crystal, symmetry, case, theory, remark, result
(001) SnF₄ surface, -, "top Sn atom (originally bonded to 6 F), 1.65 nm² cell", r2SCAN+rVV10, -, atomic charge of Sn from Bader analysis 2.87 e; shortest bond distance from the Sn atom to the surface 2.03 Å
the reaction Ti(N(CH3)2)4* → Ti(CH3NCH2)(N(CH3)2)3* + H* on Si-terminated C54-TiSi2(111), -, -, harmonic transition-state theory on RPBE//rev-vdW-DF2, "the barrier may be too low, as DFT didn't follow the whole path; the reactant is unbound in this method, so this means little", log10 of the forward rate constant in s⁻¹ at 200 °C -1.0; log10 of the forward rate constant in s⁻¹ at 300 °C 1.3; log10 of the forward rate constant in s⁻¹ at 400 °C 3.0
Hf₂NiP, "P2₁/m, #11", "r2SCAN structure, axes b < a < c", r2SCAN+SOC + Boltzmann transport with a constant mean free path, the same calculation in r2SCAN missed its lab check; so anisotropic that a polycrystal's value can lie far from the mean, apparent carrier concentration from the magnitude of the mean Hall coefficient at 295 K 2.41 ×10²² cm⁻³; Hall-effect mobility at 295 K per nm of carrier mean free path 1.34 cm²/Vs
gaseous TiH(NHMe)2, -, name: hydridobis(methylamido)titanium, ωB97M-V//ωB97X-D3(BJ), not checked against measurements, first adiabatic ionization energy 6.62 eV
sublimation 1/2 Ga2(C2H6NO)2(Me)4(s) → GaC4H12NO(g) (C2H6NO has SMILES CN(C)[O-]), -, "molecular crystal, space group P21/c, 2 formula units per primitive cell", rev-vdW-DF2, "this method missed its lab check on differences between like compounds; probably too high, as the crystal has no thermal expansion or disorder", entropy of sublimation at 298 K and 1 bar 222 J/(mol K)
Nb, "Im3̄m, #229", "unsupported (110) film with a thickness of 3.05 nm, made, 13 atomic layers", PBEsol on rescaled r2SCAN geometries, -, Fermi-level DOS per atom 1.40 states/(eV atom)
interstitial H in amorphous In-Zn oxide (In:Zn = 1:2), -, "156-atom sample no. 7, Fermi level at the conduction band minimum, against ½H2", hybrid DFT (HSE06), a learned potential made the glass; not checked against measurements; corrected for the glass's own relaxation, "site-minimum formation energy, charge +1 -1.25 eV"
Ta(NH₂)Cl₄ adsorbed on the nitrogen-terminated (101̄1) face of epsilon-phase TaN, -, -, rev-vdW-DF2, "a bond is so stretched that an adsorbate may be little more than its pieces; some starts fell apart, so it may be short-lived", net charge of the adsorbed species by Bader analysis -0.94 e; change in work function due to adsorption of one adsorbate per 1.12 nm² 0.78 eV; harmonic ν_max of the adsorbate 3390 cm^-1
Cl-covered Si(001)-2×1, -, "neutral S atom on Si's site, 2.36 nm² cell", HSE06-D3(BJ)//r2SCAN+rVV10, r2SCAN+rVV10 missed its lab check; its electronic state is in doubt, "segregation energy from the ninth atomic layer to the top atomic layer, with that site's Cl gone to the gas as ½ Cl2 (negative if favourable) 0.23 eV"
aqueous cleavage of the Si-O bond of SiH2(SiH3)-OH (a cluster model of silicon) by HF2⁻, -, "3 further explicit waters, etchant at 1 mol/L, associative path", PBE0-D3(BJ)/SMD//B3LYP-D4, this method missed its lab check; the change with temperature is unreliable, log10 of the Eyring rate constant per bond (s⁻¹) at 80 °C and 1 M etchant 2.8
"hydroxylated monoclinic HfO2(-111), with 2.3 terminal OH and 2.3 bridging OH per nm²", -, "surface Hf atom (bonded to 6 O, and to Br of the adsorbate; 2.0 Å below the adsorbate-free surface's top heavy atom) beside reacted HBr (split into Br (on Hf) and H (on O)), coverage 0.76 per nm²", r2SCAN ΔSCF on r2SCAN+rVV10 geometries, "its lab check passed, but had no case like this; other products may be lower; less sure for a transition metal in a compound", "XPS chemical shift of Hf 4f7/2 from the substrate component 0.15 eV; initial-state term of ΔEB(Hf 4f7/2) relative to the substrate line 0.15 eV; Hf 4f7/2 XPS shift due to final-state effects, measured from the substrate's own peak 0.00 eV"
polar orthorhombic (Pca21) Hf0.5Zr0.5O2 with Sn on 6.25% of the cation sites, -, "(111) film at 0% biaxial strain, one quasi-random Hf15Zr15Sn2O64 cell, single domain, axis 1 the long one and 3 along the polarization as counted from fluorite", DFT (LDA), not checked against measurements, "effective piezoelectric coefficient d33,f of a clamped film along the film normal -1.93 pm/V"
Fe⁺ + NO + 2e⁻ product channel in the electron ionization of gas-phase Fe(NO), -, -, PBE0-D3(BJ)//ωB97X-D3(BJ), not checked against measurements; a ground state's spin is unsure, 0 K thermochemical threshold energy 9.02 eV
surface reaction Mo(CH₃)Cl₃_ads → MoCl₃_ads + CH₃_ads over Mo(111), -, -, harmonic transition-state theory on rev-vdW-DF2, "this method missed its lab check on barriers; only an estimate, as no saddle converged; further bonds break past the saddle", "log10 of the forward rate constant in s⁻¹ at 200 °C 12.9; log10 of the forward rate constant in s⁻¹ at 300 °C 12.9; log10 of the forward rate constant in s⁻¹ at 400 °C 12.9; log10(k_rev/s⁻¹) at 300 °C, per site at unit coverages 7.5"
hexagonal La₂O₃, "P3̄m1, #164", "substitutional Cu on the La site, in its lowest form at each charge", DFT (r2SCAN), not checked against measurements, (−2/−1) thermodynamic transition level above the valence band edge 1.85 eV; pressure coefficient of the (-1/-2) charge transition level with respect to the valence band edge 62 meV/GPa; pressure coefficient of EC − ε(-1/-2) -60 meV/GPa
Rh(211) surface with an ethylcyclopentadienyl adlayer, -, 1.07 nm² cell, optB88-vdW//rev-vdW-DF2, "not checked against measurements; a forced packing, past saturation", "ΔEf per adsorbate at 4.7 nm^-2 vs. CH₄(g) and H₂(g), mean 6.31 eV"